r2SCAN+rVV10 predicts that MoSnS4 in P-6m2, #187 (remark: without LO-TO splitting) has a highest zone-center phonon of 433 cm⁻¹.